ωB97M-V/SMD//B3LYP-D4 gives the transition state in the aqueous cleavage of the Zr-N bond of Zr(OH)3-NHZr(OH)3 (a cluster model of the oxidised surface of a nitride of Zr) by acid hydrolysis with H3O⁺ (3 further explicit waters, etchant at 1 mol/L, hydrolysis; at this point: Zr-N breaks) a Zr(central)–N(leaving) Wiberg index of 0.04, an intrinsic atomic orbital partial charge on the central zirconium atom of 1.79 e and an IAO charge on the leaving N of -0.95 e.